Calculated properties

When a surface Mo atom (bonded to 10 Mo, and to 2 C of the adsorbate; 0.2 Å above the adsorbate-free surface's top heavy atom; one of 2 alike) beside intact adsorbed Cr(CO)6 on bare Mo(110) surface (coverage 0.89 per nm²) is calculated with r2SCAN on r2SCAN+rVV10 geometries, the Bader charge of Mo (ground state) is 0.44 e and the Bader charge of Mo (with the core hole, counting its charge) is -0.01 e.